diffusion of Si along the Mo(110)–TiN(111) coincidence boundary, TiN being Ti-terminated, 14:13 coincidence cell, rotation angle 0.8°, TiN strained by 0.2% and -2.7% by RPBE (remark: the same calculation in r2SCAN missed its lab check; an idealized interface) → migration barrier of the pair of substitutional Si and a vacancy on Mo sites (along [-111]) 1.22 eV, migration barrier of the pair of substitutional Si and a vacancy on Mo sites (along [1-12]) 1.22 eV